DFT results

GGA-PBE predicts that ordered Ba0.5Sr0.5 in Pm-3m, No. 221 has a bulk modulus K of 10 GPa.

DFT-LDA predicts that ZB GaAs has a bulk modulus K of 74 GPa. In the lab, it shows a bulk modulus of 75.5 GPa (zincblende, 300 K).

PET-OMAD-S (machine-learned potential) predicts that ordered Pd2Ge0.5Si0.5 in C2/m, No. 12 (remark: doubtful) has a bulk modulus K of 162 GPa.

GGA-PBEsol gives CsAg2I3 in Cmcm a bulk modulus K of 11 GPa.

MACE-MPA-0 (machine-learned potential) gives Ga2InSc3N6 in C2/m, No. 12 a bulk modulus K of 185 GPa.

GFN1-xTB (tight binding) predicts that ordered In0.5Ga0.5N in P-4m2, No. 115 has a bulk modulus K of 87 GPa.

PET-MAD-S 1.6 (machine-learned potential) gives Si7GeC3Sn3 in Cm, No. 8 a bulk modulus K of 88 GPa.

PET-OMat-S (machine-learned potential) gives Zn6PrLaSi4 in P6/mmm, No. 191 a bulk modulus K of 77 GPa.

PET-OMat-S+D3(BJ) (machine-learned potential) gives SnSb2Se2Te2 in R3m a bulk modulus K of 37 GPa.

MACE-MPA-0+D3(BJ) (machine-learned potential) gives NbTaLi2O6 in R3, No. 146 a bulk modulus K of 119 GPa.

PET-OMat-S (machine-learned potential) predicts that GaIn2P3 in Cmc2_1, No. 36 has a bulk modulus K of 64 GPa.

PET-OMAD-S (machine-learned potential) gives AlIn4As3PSb in P1, No. 1 a bulk modulus K of 55 GPa.